First-principles data

[r2SCAN+U] Na2Ni(SeO4)2 (space group P-1): electron effective mass = 0.71 m₀
[r²SCAN] monoclinic sodium scandium vanadium oxide (NaScV2O7) (space group C2): electron effective mass = 3.10 m₀
[r2SCAN+rVV10] orthorhombic sodium silver mercury bromide (NaAgHgBr4) (space group Imma): electron effective mass = 0.27 m₀
[r2SCAN+U] ZnFeO3 (space group P-1): electron effective mass = 5.10 m₀